Mn2SnSeS3 (space group Amm2), element: Mn by r²SCAN+U+V (U and V by linear response) → highest r2SCAN+U+V on-site magnetic moment 4.51 μ_B
Tl2MnVCl6 (space group Fm-3m), element: V by r²SCAN+U+V (U and V by linear response) → highest r2SCAN+U+V on-site magnetic moment 4.52 μ_B
rock-salt CrN, element: Cr by r²SCAN+U+V (U and V by linear response) → highest r2SCAN+U+V on-site magnetic moment 2.56 μ_B